Calculated properties

## low-density amorphous InGaZnO₄ (4.75 g/cm³), 9 O atoms (those within 4 Å of the defect) at an O vacancy (charge 0; the missing O was bonded to 2 In and 1 Zn; nearest metals In at 1.8 Å, Zn at 2.2 Å, In at 2.5 Å, Ga at 3.3 Å and In at 3.6 Å)
r2SCAN results
remark: not checked against measurements; a learned potential made the glass; includes a lasting rearrangement of the glass
mean initial-state O 1s binding-energy shift (relative to the same atoms without the defect): 0.11 eV

## Ga₂O₃ in the amorphous phase, 12 O atoms (those within 4 Å of the defect) at interstitial H (charge -1; as H on metal; nearest metals Ga at 1.7 Å, Ga at 1.8 Å, Ga at 2.6 Å, Ga at 3.2 Å and Ga at 3.4 Å)
r2SCAN results
remark: not checked against measurements; a learned potential made the glass; usually not the lowest form at this charge; without the cell's charged background, about 0.2 eV higher per unit of positive charge
mean initial-state O 1s binding-energy shift (relative to the same atoms without the defect): -0.21 eV